Calculated properties

[RPBE//r²SCAN+rVV10] initially bare α-quartz SiO2(0001), closed by siloxane bridges, after replacing 0.7 O per nm² by S, 1.44 nm² surface cell: vacuum level shift relative to the unmodified surface, referenced to the electrostatic potential deep in the slab = -0.02 eV
[rev-vdW-DF2//r²SCAN+rVV10] rearranged F-containing amorphous Al2O3 after replacement of 5.4 O/nm² with 2 F each, 1.11 nm² surface cell (remark: a rebuilt layer, which a real surface needn't reach; one patch of a glass that a learned potential made): vacuum level shift relative to the unmodified surface, referenced to the electrostatic potential deep in the slab = -0.60 eV
[RPBE//r²SCAN+rVV10] pristine InP(110) after adsorption of 6.1 HCl/nm², 1.47 nm² surface cell (remark: a rebuilt layer, which a real surface needn't reach; r2SCAN+rVV10 missed its lab check on level shifts): vacuum level shift relative to the unmodified surface, referenced to the electrostatic potential deep in the slab = 1.63 eV
[HSE06//r²SCAN+rVV10] initially bare tetragonal SrTiO3(001), TiO2-ended, after replacing 5.0 O per nm² by S, 1.21 nm² surface cell (remark: a rebuilt layer, which a real surface needn't reach): vacuum level shift relative to the unmodified surface, referenced to the electrostatic potential deep in the slab = 0.90 eV
[r²SCAN+rVV10] (2×1) Ge(100) with H on every dimer atom, one each, after 4.7 nm⁻² of the H is displaced by Cl, 1.28 nm² surface cell (remark: this method missed its lab check on level shifts): vacuum level shift relative to the unmodified surface, referenced to the electrostatic potential deep in the slab = 1.34 eV
[r²SCAN+rVV10] F/GaAs(110) with 4.4 F atoms nm⁻² adsorbed on the originally clean surface, 1.35 nm² surface cell (remark: a rebuilt layer, which a real surface needn't reach; this method missed its lab check on level shifts): vacuum level shift relative to the unmodified surface, referenced to the electrostatic potential deep in the slab = 0.90 eV
[r²SCAN+rVV10] (-111) surface of monoclinic ZrO2, bare at first, after ligand exchange of 6.8 O per nm² at a ratio of 2 Br per O, 1.33 nm² surface cell (remark: a rebuilt layer, which a real surface needn't reach): vacuum level shift relative to the unmodified surface, referenced to the electrostatic potential deep in the slab = 1.70 eV
[HSE06//r²SCAN+rVV10] clean 4H-SiC(11-20) after uptake of 11.2 HCl/nm², 1.07 nm² surface cell (remark: a rebuilt layer, which a real surface needn't reach; r2SCAN+rVV10 missed its lab check on level shifts): vacuum level shift relative to the unmodified surface, referenced to the electrostatic potential deep in the slab = 0.94 eV
[rev-vdW-DF2//r²SCAN+rVV10] GaN(0001), with three F for every four top Ga atoms, after adsorbing 5.7 HF per nm², 1.05 nm² cell (remark: a rebuilt layer, which a real surface needn't reach; the polar slab has an unscreened field): vacuum level shift relative to the unmodified surface, referenced to the electrostatic potential deep in the slab = -0.57 eV
[HSE06//r²SCAN+rVV10] restructured a-Si3N4 bearing F and NH, with 5.2 HF nm⁻² adsorbed, 1.16 nm² surface cell (remark: a rebuilt layer, which a real surface needn't reach; one patch of a glass that a learned potential made): vacuum level shift relative to the unmodified surface, referenced to the electrostatic potential deep in the slab = -1.34 eV